Computed values

Compound & Space group & System & Method & Cubic-to-harmonic force ratio in percent at classical thermal displacements & Four-phonon percentage of the total scattering rate of heat-carrying phonons & Tunnelling contribution as a percentage of thermal conductivity \\
\hline
rhombohedral Ca3UO6 (tricalcium uranate) & R-3 & absolute temperature 600 K & r²SCAN & 20 & 6 & 18 \\